SrLaAg2Ge2 in P-3m1, (11-20) surface, 9.1 Å film; EV93; work function 3.18 eV
TaRu2(001) surface in I41/amd, 6.0 Å thick; r2SCAN+SOC; work function 4.95 eV
Zr4N5, (100)-oriented film, approximately 11 Å thick, with C on the outermost N sites; r²SCAN; work function 2.89 eV
TaWO4, (100)-oriented film, thickness ≈ 8 Å, indexed as {001} in the underlying tetragonal cell, Mo substituted for the outermost Ta; PBEsol; work function 3.55 eV
Y5PtZn4 in P4/mmm, (110) surface, 10.0 Å film; HSE06; work function 3.44 eV
Mg8AuAl2(001) surface in Immm, 21.4 Å thick; BEEF-vdW; work function 4.05 eV
CaIrP(110) surface in I41md, 11.7 Å thick; vdW-DF-C09; work function 3.23 eV
Zr3GaO(100) surface in Cmcm, 5.2 Å thick; PBEsol; work function 3.42 eV
Pt5Cu2Ga(100) surface in Pbam, 10.7 Å thick; PBEsol; work function 5.02 eV
Y3Te2Se(100) surface in I4/mmm, 8.4 Å thick; r²SCAN; work function 3.12 eV
Ta5Ni8(10-11) surface in R-3m, 12.2 Å thick; r2SCAN+rVV10; work function 4.66 eV
Ta4PtNi(101) surface in P4/mcc, 3.9 Å thick; BEEF-vdW; work function 4.55 eV
Co2PdSi2(100) surface in P4/mbm, 9.9 Å thick; HSE06 (remark: doubtful: the cells may be in different spin or electronic states, so their differences needn't come from the stated change); work function 4.48 eV
Hf2TlC in P63/mmc, (10-10) surface, 8.6 Å film; PBEsol; work function 3.71 eV
Pd2B(010) surface in Pnnm, 12.7 Å thick; PBEsol; work function 4.64 eV
Ba4PdAu(001) surface in C2/c, 12.7 Å thick; optB88-vdW; work function 1.31 eV